First-principles data

Within TPSS, K2PtIBr3 (Amm2, no. 38) (remark: doubtful: it includes the strain energy of another functional's geometry) is found to have an energy of mixing ΔE_mix (reference states: K2PtBr4 and K2PtI4, both in space group P4/mmm) of 1.855 meV per atom.